First-principles data

Formula, Case, Functional, Remark, "log10 of the site-normalized net reaction rate in s⁻¹ at 150 °C, with competing channels neglected", "log10 of the site-normalized net reaction rate in s⁻¹ at 250 °C, with competing channels neglected", "log10 of the site-normalized net reaction rate in s⁻¹ at 350 °C, with competing channels neglected", "log10 of the site-normalized net reaction rate in s⁻¹ at 450 °C, with competing channels neglected"
"dried amorphous SiO2, with strained, exposed Si and 1.4 free OH per nm²", "reaction aniline → NHPh* + H* (by N-H scission, opening one of the surface's Si-O bonds), 1.45 nm² cell, gas at 10 Pa", transition-state theory on r2SCAN+rVV10, "this method missed its lab check on sticking probabilities; one patch of a glass that a learned potential made; the product can fall back, so it assumes a further step that takes 1 s; the slab has a lower form", 3.5, 3.0, 1.7, -0.4
"amorphous Si₃N₄ film surface with NH₂ and NH site densities of 4.3 and 4.3 nm⁻², respectively", "reaction N-H* + Ru(EtCp)(NC4H4) → N-Ru(NC4H4)* + EtCpH (Ru(EtCp)(NC4H4) = (ethylcyclopentadienyl)(pyrrolyl)ruthenium), 1.16 nm² slab cell, gas phase at 10 Pa", transition-state theory on r2SCAN+rVV10, "this method missed its lab check on sticking probabilities; a structure isn't fully relaxed; its edge-sharing tetrahedra may be unusually reactive; one patch of a glass that a learned potential made; the product can fall back, so it assumes a further step that takes 1 s; the slab has a lower form; with estimated vibrations", -24.8, -22.9, -21.4, -18.5